Q: What does PET-OMAD-S (machine-learned potential) give for MoNbN2 (P-6m2)?
A: The formation energy from the elements is -0.84 eV per atom.

Task: estimate the SevenNet-l3i5 (machine-learned potential) result for FeCoNi (I4mm) (remark: doubtful: it relaxed to a cell whose proportions differ from the given one's by over 8%).
Answer: formation energy from the elements -0.04 eV per atom

Q: What does optB86b-vdW give for Mn2P (P-62m) (remark: doubtful: it includes the strain energy of another functional's geometry)?
A: The formation energy from the elements is -0.52 eV per atom.

Q: What does DFT-PBEsol give for CdSnSe$_2$ (P$\bar{6}$m2)?
A: The formation energy from the elements is -0.37 eV per atom.

Task: estimate the SevenNet-l3i5 (machine-learned potential) result for Co5Pd3 (Pm).
Answer: formation energy from the elements 0.02 eV per atom

As measured, CaCl2 (Pnnm) has a formation enthalpy of -795.8 kJ/mol.
Task: estimate the DFT-PBEsol result for orthorhombic CaCl2 (Pnnm).
Answer: formation energy from the elements -2.44 eV per atom

Q: What does PW91 give for TaMoC$_2$ (P4/mmm)?
A: The formation energy from the elements is -0.28 eV per atom.

Task: estimate the PET-OMat-S (machine-learned potential) result for Ba$_3$PBi (P$\bar{6}$m2).
Answer: formation energy from the elements -0.77 eV per atom

Q: What does DFT-r2SCAN give for InGaAl2P4 (P-4m2)?
A: The formation energy from the elements is -0.58 eV per atom.

Q: What does DFT-PBEsol give for SnGeSSe (R3m) (remark: doubtful: it relaxed to a cell whose proportions differ from the given one's by over 8%)?
A: The formation energy from the elements is -0.35 eV per atom.

Task: estimate the DFT-PBEsol result for BaLi$_9$Co$_2$ (P6/mmm).
Answer: formation energy from the elements 0.28 eV per atom

Q: What does MACE-MPA-0 (machine-learned potential) give for PbHgTe$_2$ (R$\bar{3}$m)?
A: The formation energy from the elements is -0.21 eV per atom.

Q: What does DFT-r2SCAN give for Cs$_2$HfCdBr$_6$ (P$\bar{3}$m1) (remark: doubtful: it includes the strain energy of another functional's geometry)?
A: The formation energy from the elements is -1.60 eV per atom.

Task: estimate the PET-OMat-S (machine-learned potential) result for In$_2$Au$_2$SbAs$_2$P (Pmm2).
Answer: formation energy from the elements 0.03 eV per atom

Q: What does WC give for Pb3Ge3STe5 (Pmmm) (remark: doubtful: it includes the strain energy of another functional's geometry)?
A: The formation energy from the elements is -0.18 eV per atom.

Task: estimate the DFT-r2SCAN result for PbAl$_2$B$_2$O$_7$ (R32).
Answer: formation energy from the elements -2.72 eV per atom